Simulation summary

* In₂Te (#12), (001) biaxial strain, ε_∥ = -4.5%, ε_⊥ = 0: LDA (remark: doubtful) total energy per atom referenced to zero strain 46.66 meV per atom, ⟨σ_∥⟩ (tension positive) -5.800 GPa